Calculated properties

compound & symmetry & method & result & observed \\
\hline
hexagonal TiRhGa & P63/mmc, #194 & DFT (r2SCAN) & density 8.42 g/cm³; energy above competing phases 20 meV/atom; cohesive energy 5.11 eV/atom; states at Fermi level 0.55 per eV per atom & - \\
orthorhombic As & Cmmm, #65 & DFT-PBE & density 6.04 g/cm³; energy above competing phases 171 meV/atom; cohesive energy 2.80 eV/atom; states at Fermi level 0.46 per eV per atom & As (R-3m): cohesive energy = 290 kJ/mol (enthalpy of atomization); As (grey, trigonal, R-3m): density = 5.73 g/cm³ (298 K) \\
NaLuHgF6 & P-3 & PBE0 & net magnetic moment 0.0 μB per atom & - \\
V5Al2C3 & R-3m & DFT (r2SCAN) & formation energy -0.6 eV per atom & - \\
tetragonal MnPt5P & P4/mmm, #123 & DFT (r2SCAN) & shear modulus 77.4 GPa; Young's modulus 208 GPa & - \\
cubic Ba3Rh4Sn4 & I-43m, #217 & DFT-PBE & volume 26 Å³ per atom & - \\
trigonal Mn2Si & P-3m1, #164 & DFT-PBE & calculated band gap 0.0 eV & - \\
monoclinic HgTe & C2/c, #15 & hybrid DFT (HSE06) & calculated band gap 1.3 eV & HgTe (zincblende, F-43m): band gap = 0.0 eV (298 K, zero-gap, direct) \\
Tl2Te & P-3m1 & r2SCAN+rVV10 & bulk modulus 23 GPa & - \\
rhombohedral HfCo2Ni3 & R3m, #160 & DFT (r2SCAN) & density 10.63 g/cm³; cohesive energy 5.17 eV/atom & - \\
LaOsC2 & Amm2 & DFT-PBE & calculated band gap 0.0 eV & - \\
orthorhombic ordered Zr2.5Ti0.5O & Pmm2, #25 & DFT-PBEsol & formation energy -1.5 eV per atom & - \\